Computed values

crystal	symmetry	system	functional	remark	result
CsRbNa2Zr2O6	Amm2	-	r2SCAN	doubtful	reciprocal of the direction-averaged inverse hole effective mass 1.843 m0
Al2NiPt	P4/mmm, no. 123	-1.6% [001] uniaxial strain	SevenNet-l3i5 (machine-learned potential)	doubtful: it relaxed to a cell whose proportions differ from the given one's by over 8%	E_strained − E_unstrained 0.901 meV per atom; uniaxial normal stress (compression negative) -1.280 GPa
Al3Cu2Mg	P4/mmm, no. 123	-	r2SCAN	-	crystal density 4.338 g/cm3; ⟨d_NN⟩ 2.629 Å; lattice parameter a 2.820 Å; c 11.18 Å; mean distance d_avg of the 8 nearest atoms from the Cu site 2.592 Å
GeHf2O8Ti	C222, no. 21	constrained to the Hf2SnGeO8 lattice	r2SCAN	-	⟨d_NN⟩ 1.971 Å; mean distance d_avg of the 6 nearest atoms from the Ti site 1.999 Å
Mg2Si (magnesium silicide)	P-62m, no. 189	-	HSE12	-	electronic density of states near the Fermi level (within about 0.2 eV) 0.132 states/eV per atom
Mo2IrAl9	P312	-	r2SCAN+SOC	-	average volume per atom 14.9 Å³/atom
AlP2	P6/mmm	-	PET-OMat-S (machine-learned potential)	-	average volume per atom 16.2 Å³/atom
ordered CuAlSe0.5S0.5Te	C2, no. 5	+1.5% [010] uniaxial strain	HSE06	-	calculated band-gap energy 1.79 eV
HfMn3Ti2V6	Immm, no. 71	-1.2% (001) biaxial strain	PET-OMat-S (machine-learned potential)	-	E_strained − E_unstrained 3.775 meV per atom; average in-plane stress (tensile positive) -3.716 GPa
Sn4PN7	R3	-	PET-OMAD-S (machine-learned potential)	-	bulk elastic modulus 129 GPa
GePdRu	P6_3/mmc, no. 194	-	PBEsol	without LO-TO splitting	highest Γ-point phonon frequency 250 cm^-1
CdF6InW	P312, no. 149	-	HSE06	doubtful: the cells may be in different spin or electronic states, so their differences needn't come from the stated change	wavenumber of the lowest-lying optical phonon at the Brillouin zone centre (negative if imaginary) -81.64 cm^-1
Au2S4SnZn	I-42m, no. 121	-	PET-OMAD-S+D3(BJ) (machine-learned potential)	-	average volume per atom 21.5 Å³/atom
wurtzite boron phosphide	-	-	WC	-	wavenumber of the lowest-lying optical phonon at the Brillouin zone centre (negative if imaginary) 207.2 cm^-1
Pb3S2Se4Sn3	C2, no. 5	-1% (010) biaxial strain	r2SCAN	-	average volume per atom 27.5 Å³/atom
ordered Cd0.25Hg0.25Zn0.5Se	I-4, no. 82	-	LDA	doubtful: it includes the strain energy of another functional's geometry	E_f -0.50 eV/atom
F4InKTl2	Pm, no. 6	-	MS0	-	reciprocal of the direction-averaged inverse hole effective mass 1.912 m0
IrMgScSi	F-43m, no. 216	-	PBEsol	-	bulk elastic modulus 147 GPa
ordered W0.5Mo0.5Si0.25Ge1.75	I4mm, no. 107	-	LDA	-	electronic density of states near the Fermi level (within about 0.4 eV) 0.252 states/eV per atom
LiO8	C2, no. 5	-2.4% (001) biaxial strain	PBEsol	-	calculated band-gap energy 0.00 eV
Ge3Si8Sn	P3m1, no. 156	-	r2SCAN+SOC	doubtful: it includes the strain energy of another functional's geometry	E_f 0.06 eV/atom
CsKPdCl4	Pmmm	+1.5% biaxial strain in the (001) plane	HSE06	-	calculated minimum direct band gap 3.264 eV
MoP2V	P-3m1, no. 164	-	MACE-MPA-0 (machine-learned potential)	-	elastic modulus C44 227.4 GPa; Hill-averaged Poisson ratio 0.224; v_L (polycrystal) 8.297 km/s; transverse acoustic velocity v_T in polycrystalline form 4.949 km/s; Debye temperature from elastic constants 681.6 K
Li3NbSe2Te2	Cmm2	-	HSE06	-	E_f -0.98 eV/atom
Ag2Ge2LaSr	P-3m1, no. 164	-	HISS+SOC	-	calculated band-gap energy 0.00 eV
CaPt2Sn	P4/mmm	-	PET-OMat-S (machine-learned potential)	-	elastic modulus C44 30.82 GPa; Hill-averaged Poisson ratio 0.388; v_L (polycrystal) 3.441 km/s; transverse acoustic velocity v_T in polycrystalline form 1.472 km/s; Debye temperature from elastic constants 183.9 K
TaIr3Al2	P4/mmm	-	r2SCAN	-	electronic density of states near the Fermi level (within about 0.4 eV) 0.280 states/eV per atom
HfGeO4 (hafnium germanate)	P-42_1m, no. 113	-	HISS	-	calculated band-gap energy 5.63 eV
ZrNb2MoS8	P3m1	-	optPBE-vdW	-	calculated band-gap energy 0.00 eV
Zn3AgCu2	P4/mmm	-	SG4	-	E_f -0.09 eV/atom
AuAg2	C2/m	-2.25% biaxial strain in the (001) plane, other dimensions held	HSE06	-	calculated band-gap energy 0.00 eV
BaSb2O6 (barium antimonate)	P4/mmm, no. 123	-2% (001) biaxial strain	MS1	-	calculated band-gap energy 0.00 eV